First-principles data

Q: What does harmonic transition-state theory on RPBE//rev-vdW-DF2 give for the CH$_3$N(CH$_2$)CH$_3$* → CH$_3$N(CH)CH$_3$* + H* step on the (101) face of Al/Cu-terminated θ-CuAl$_2$?
A: The 200 °C forward rate constant, log10(k/s⁻¹) is 5.9, the 300 °C forward rate constant, log10(k/s⁻¹) is 7.5, the 400 °C forward rate constant, log10(k/s⁻¹) is 8.6 and the log10 of the site-normalized backward rate constant in s⁻¹ at unit coverages, 300 °C is 12.0.

Task: estimate the harmonic transition-state theory on r2SCAN+rVV10//rev-vdW-DF2 result for *SiF$_2$I → *SiF$_2$ + *I on Mo$_5$Si$_3$(110) (Si-terminated) (remark: the same calculation in rev-vdW-DF2 missed its lab check on barriers).
Answer: 200 °C forward rate constant, log10(k/s⁻¹) 10.0, 300 °C forward rate constant, log10(k/s⁻¹) 10.4, 400 °C forward rate constant, log10(k/s⁻¹) 10.7 and log10 of the site-normalized backward rate constant in s⁻¹ at unit coverages, 300 °C 0.9

Task: estimate the harmonic transition-state theory on RPBE//rev-vdW-DF2 result for Rh(CH$_2$CHCH$_2$)$_3$* dissociation into Rh(CH$_2$CHCH$_2$)$_2$* and CH$_2$CHCH$_2$* on Rh(100) (remark: a bond is so stretched that an adsorbate may be little more than its pieces; the path may not begin at the reactant's pose; it probably has a faster way to split; the saddle is mainly another motion than the bond's breaking).
Answer: 200 °C forward rate constant, log10(k/s⁻¹) 11.9, 300 °C forward rate constant, log10(k/s⁻¹) 12.0 and 400 °C forward rate constant, log10(k/s⁻¹) 12.1

Q: What does harmonic transition-state theory on RPBE//rev-vdW-DF2 give for *Al(C$_2$H$_5$)$_2$Cl → *Al(C$_2$H$_5$)$_2$ + *Cl on NiAl(100) (Al-terminated)?
A: The 200 °C forward rate constant, log10(k/s⁻¹) is 11.5, the 300 °C forward rate constant, log10(k/s⁻¹) is 11.7, the 400 °C forward rate constant, log10(k/s⁻¹) is 11.9, the log10 of the site-normalized backward rate constant in s⁻¹ at unit coverages, 300 °C is 8.4 and the common logarithm of the reaction probability per molecule striking the surface from the gas at 300 °C is 0.0.

Q: What does harmonic transition-state theory on rev-vdW-DF2 give for the reaction CH3OH* + I* → CH3O* + HI* on Mo(110) precovered with 5.3 I per nm² (1.12 nm² cell) (remark: this method missed its lab check on clean surfaces' barriers; the layer rearranges into a higher form than its reference, and a lower one may exist)?
A: The common logarithm of the rate constant of the forward reaction in s⁻¹ per site, at 200 °C and unit coverages is -0.6, the common logarithm of the rate constant of the forward reaction in s⁻¹ per site, at 300 °C and unit coverages is 1.7, the common logarithm of the rate constant of the forward reaction in s⁻¹ per site, at 400 °C and unit coverages is 3.3 and the log10 of the site-normalized backward rate constant in s⁻¹ at unit coverages, 300 °C is 6.7.

Task: estimate the harmonic transition-state theory on rev-vdW-DF2 result for the reaction NiCp(NO)* → Ni(Cp)* + NO* on Ni-terminated δ-Ni2Si(100) (axes b < a < c) precovered with 5.7 CH3 per nm² (1.05 nm² cell) (remark: this method missed its lab check on clean surfaces' barriers; the layer rearranges into a higher form than its reference, and a lower one may exist; DFT didn't follow the whole path; may be too fast, as any rise to the separated fragments isn't counted).
Answer: 200 °C forward rate constant, log10(k/s⁻¹) 4.8, 300 °C forward rate constant, log10(k/s⁻¹) 6.3, 400 °C forward rate constant, log10(k/s⁻¹) 7.4 and log10 of the reactive uptake coefficient at 300 °C, excluding site blocking by the layer 0.0

Task: estimate the harmonic transition-state theory on rev-vdW-DF2 result for dissociation of adsorbed cyclo[C(CH$_2$CH$_3$)(SiH$_3$)CHCHCHCH] into adsorbed EtCp and adsorbed SiH$_3$ on Ni/Si-terminated NiSi(010), with axes b < a < c (remark: this method missed its lab check on barriers).
Answer: 200 °C forward rate constant, log10(k/s⁻¹) 0.0, 300 °C forward rate constant, log10(k/s⁻¹) 2.4, 400 °C forward rate constant, log10(k/s⁻¹) 4.1 and common logarithm of the reaction probability per molecule striking the surface from the gas at 300 °C 0.0

Q: What does harmonic transition-state theory on optB88-vdW//rev-vdW-DF2 give for the reaction TiCpCl3* + SiCl3* → TiCpCl2* + SiCl4* on Si/Ti-terminated C54-TiSi2(131) (axes a < b < c) (remark: the same calculation in rev-vdW-DF2 missed its lab check on barriers; only an estimate, as no saddle converged)?
A: The common logarithm of the rate constant of the forward reaction in s⁻¹ per site, at 200 °C and unit coverages is 2.3, the common logarithm of the rate constant of the forward reaction in s⁻¹ per site, at 300 °C and unit coverages is 4.3, the common logarithm of the rate constant of the forward reaction in s⁻¹ per site, at 400 °C and unit coverages is 5.6 and the log10 of the site-normalized backward rate constant in s⁻¹ at unit coverages, 300 °C is 13.1.

Task: estimate the harmonic transition-state theory on RPBE//rev-vdW-DF2 result for the reaction Co(acac)3* + H* → Co(acac)2* + Hacac* on Co/Si-terminated CoSi2(110) (Hacac: acetylacetone (enol), acac: acetylacetonate) (remark: only an estimate, as no saddle converged).
Answer: common logarithm of the rate constant of the forward reaction in s⁻¹ per site, at 200 °C and unit coverages 5.9, common logarithm of the rate constant of the forward reaction in s⁻¹ per site, at 300 °C and unit coverages 7.3, common logarithm of the rate constant of the forward reaction in s⁻¹ per site, at 400 °C and unit coverages 8.3 and log10 of the site-normalized backward rate constant in s⁻¹ at unit coverages, 300 °C -3.8

Task: estimate the harmonic transition-state theory on r2SCAN+rVV10//rev-vdW-DF2 result for the dissociation of adsorbed CFO into adsorbed CF and O on Ir(100) (remark: the same calculation in rev-vdW-DF2 missed its lab check on barriers).
Answer: 200 °C forward rate constant, log10(k/s⁻¹) 4.5, 300 °C forward rate constant, log10(k/s⁻¹) 5.9, 400 °C forward rate constant, log10(k/s⁻¹) 6.8 and log10 of the site-normalized backward rate constant in s⁻¹ at unit coverages, 300 °C 5.0

Q: What does harmonic transition-state theory on rev-vdW-DF2 give for the surface step (CH$_3$)$_3$CNH$_2$* + O* → CH$_3$C(CH$_2$)(CH$_3$)NH$_2$* + OH* on an Ru(0001) slab carrying 9.8 preadsorbed O atoms per nm² (1.02 nm² cell) (remark: this method missed its lab check on clean surfaces' barriers; may be too fast, as any rise to the separated fragments isn't counted)?
A: The common logarithm of the rate constant of the forward reaction in s⁻¹ per site, at 200 °C and unit coverages is -4.4, the common logarithm of the rate constant of the forward reaction in s⁻¹ per site, at 300 °C and unit coverages is -1.5 and the common logarithm of the rate constant of the forward reaction in s⁻¹ per site, at 400 °C and unit coverages is 0.6.

Q: What does harmonic transition-state theory on rev-vdW-DF2 give for the reaction cyclo[CCCHCHCH]* → CHCHCHCC* on Al/Cu-terminated η2-CuAl(001) (axes b < c < a) (remark: this method missed its lab check on barriers)?
A: The 200 °C forward rate constant, log10(k/s⁻¹) is -5.4, the 300 °C forward rate constant, log10(k/s⁻¹) is -2.1 and the 400 °C forward rate constant, log10(k/s⁻¹) is 0.2.